Simulation summary

formula  symmetry  theory  result
RbK2MoO4  Fmm2  r²SCAN+U  volume 19.5 Å³/atom
Au4Ga2Sn  Cmmm  r2SCAN meta-GGA  states at the Fermi level per eV per atom of its element (Au 5d) 0.092; states at the Fermi level per eV per atom of its element (Ga 4s) 0.15; states at the Fermi level per eV per atom of its element (Ga 4p) 0.32; states at the Fermi level per eV per atom of its element (Sn 5s) 0.11; states at the Fermi level per eV per atom of its element (Sn 5p) 0.44
Li2AgCaF8  #12  r2SCAN meta-GGA  hole mass (along a) 3.7 m_e; hole mass (along b) 29 m_e; hole mass (along c) 38 m_e
Ba2MgSn3  #8  r2SCAN meta-GGA  sunlight absorbed by an opaque piece 53 %; daylight through a 10 nm film 26 %; width of hyperbolic range 0.00 eV; mean interband ε2 from 800 to 2500 nm 16